Simulation summary

Al at the Σ9 (221)[1-10] symmetric tilt boundary in face-centred cubic Cu, substituting for Cu, 5.21 solute atoms per nm² / r2SCAN meta-GGA (remark: the solute's site lies off the boundary plane) / minimum Al-Cu internuclear distance: 2.52 Å / minimum Al–Al separation: 2.53 Å / normal expansion relative to the clean grain boundary: 0.10 Å